First-principles data

| Crystal | Symmetry | System | Theory | Remark | Result |
|---|---|---|---|---|---|
| In5SnBi3(100) surface | P-43m, #215 | - | r2SCAN+rVV10 | - | γ_surf 0.50 J m-2 |
| WMnB | Fmmm | (113) surface | r²SCAN | - | γ_surf 2.56 J m-2 |
| MnOsB2 | P-6m2 | - | r²SCAN | - | bulk modulus B_0 220 GPa |
| MnPdZn(103) surface | P4/mmm, #123 | - | r²SCAN | - | electron work function 4.56 eV |
| Bi2Mg8Te5(103) surface | I-4m2, #119 | - | r2SCAN+rVV10 | may be polar | γ_surf 0.54 J m-2 |
| LaHf3As4 | Fmmm | - | the learned potential PET-MAD, at its own relaxed structure and not DFT's | - | equilibrium volume predicted by a machine-learned interatomic potential 22.29 Å³ per atom; formation energy from a machine learning potential at its own optimized geometries -0.975 eV atom⁻¹; machine-learned force field energy above the hull of competing phases at MLFF-optimised geometries 339 meV atom⁻¹ |
| Sc3GaO4 | P-3m1, #164 | - | r²SCAN | - | ΔH_f -2.95 eV atom⁻¹ |
| GeMoO4 | I41md, #109 | - | r2SCAN+U | - | G 111 GPa; elastic modulus 289 GPa |